Ba2MgIn4Al3 (space group P-4m2); r2SCAN; mean interband ε″ (800–2500 nm) 27
ZnNb2Se4 (space group C2/m); r2SCAN; mean interband ε″ (800–2500 nm) 8.0
LaPdAu (space group Cmcm); r2SCAN; mean interband ε″ (800–2500 nm) 28
PrAuIn (space group P-62m); r2SCAN; mean interband ε″ (800–2500 nm) 34
Sc3Sb2Se (space group Immm); r2SCAN; mean interband ε″ (800–2500 nm) 6.9
MgZr2Ge2 (space group P4/mbm); r2SCAN; mean interband ε″ (800–2500 nm) 30
Ti8CO4 (space group P-4m2); r2SCAN; mean interband ε″ (800–2500 nm) 49
YPt10Bi (space group Pmmm); r2SCAN; mean interband ε″ (800–2500 nm) 54
HfPd12In3 (space group P4/mmm); r2SCAN; mean interband ε″ (800–2500 nm) 32
MgCrSe2 (space group P4/mmm); r2SCAN; mean interband ε″ (800–2500 nm) 7.6
EuGa2Al2 (space group I4/mmm); r2SCAN; mean interband ε″ (800–2500 nm) 32
Y3Zr2Sb3 (space group P63/mcm); r2SCAN+rVV10; mean interband ε″ (800–2500 nm) 23
ZrGa2 (space group Imma); r2SCAN; mean interband ε″ (800–2500 nm) 39
Sc3Ge2 (space group P4/mbm); r2SCAN; mean interband ε″ (800–2500 nm) 22
TaWIr2 (space group Pmmm); r2SCAN; mean interband ε″ (800–2500 nm) 13
Y3RuIn3Si2 (space group P-62m); r2SCAN; mean interband ε″ (800–2500 nm) 18
Mo2N (space group P63/mmc); r2SCAN; mean interband ε″ (800–2500 nm) 19
SrAg2GaGe (space group Imm2); r2SCAN; mean interband ε″ (800–2500 nm) 16
Ta2Pd (space group P4/nmm); r2SCAN; mean interband ε″ (800–2500 nm) 32
Mn4InGeC2 (space group P-6m2); r2SCAN; mean interband ε″ (800–2500 nm) 31
MnPdCu6 (space group P-6m2); r2SCAN; mean interband ε″ (800–2500 nm) 37
La2Pd4AgSb3 (space group P-4m2); r2SCAN; mean interband ε″ (800–2500 nm) 28
LaPdSnGe (space group Cmcm); r2SCAN; mean interband ε″ (800–2500 nm) 23
CaCuGe3 (space group C2/m); r2SCAN; mean interband ε″ (800–2500 nm) 33
Sc2AgGa3 (space group P3m1); r2SCAN; mean interband ε″ (800–2500 nm) 24
La2Pt6GaB (space group I4mm); r2SCAN; mean interband ε″ (800–2500 nm) 35
ε-Cu3Sn (space group Pmmn); r2SCAN; mean interband ε″ (800–2500 nm) 17
MgZrInGa (space group Pmmm); r2SCAN; mean interband ε″ (800–2500 nm) 17
BaAgGe2 (space group Cmcm); r2SCAN; mean interband ε″ (800–2500 nm) 22
Ti3MnRu2 (space group P4/mmm); r2SCAN; mean interband ε″ (800–2500 nm) 39
SrNbIr2Al (space group I-4m2); r2SCAN; mean interband ε″ (800–2500 nm) 29
CaLa2PdIn3Ge2 (space group Amm2); r2SCAN; mean interband ε″ (800–2500 nm) 25